Computed values

| Compound | Space group | Theory | Remark | Result |
|---|---|---|---|---|
| Cu2(PO4)Cl | P21/c | r2SCAN | the magnetic order is undecided | largest atomic moment 0.65 μB; magnetisation 0.00 T; lead of parallel spins over the best other order -10 meV per magnetic atom |
| Fe4LuGd | R-3m | r2SCAN | - | largest atomic moment 7.58 μB; magnetisation 0.05 T; size of the spin polarisation at Fermi level 66 %; lead of parallel spins over the best other order -121 meV per magnetic atom |
| Bi3GdO4Cl4 | Pmm2 | r2SCAN+D3 | - | largest atomic moment 6.88 μB; magnetisation 0.00 T; lead of parallel spins over the best other order -1 meV per magnetic atom |
| Al2Co15La2 | R-3m | r2SCAN | - | largest atomic moment 1.83 μB; magnetisation 1.06 T; size of the spin polarisation at Fermi level 47 %; lead of parallel spins over the best other order 162 meV per magnetic atom |
| GdYb3O4F | R3m | r2SCAN | - | largest atomic moment 6.80 μB; magnetisation 0.00 T; lead of parallel spins over the best other order -5 meV per magnetic atom |
| Mn3Se4 | I-42m | r2SCAN | - | largest atomic moment 4.07 μB; magnetisation 0.86 T; size of the spin polarisation at Fermi level 100 %; lead of parallel spins over the best other order 42 meV per magnetic atom |
| Fe4HgBi12 | Im-3 | PBE | - | largest atomic moment 1.69 μB; magnetisation 0.00 T; size of the spin polarisation at Fermi level 0.0 %; lead of parallel spins over the best other order -16 meV per magnetic atom |
| MnTeO4 | I41md | r2SCAN+U | the magnetic order is undecided | largest atomic moment 3.86 μB; magnetisation 0.76 T; size of the spin polarisation at Fermi level 41 %; lead of parallel spins over the best other order 3.7 meV per magnetic atom |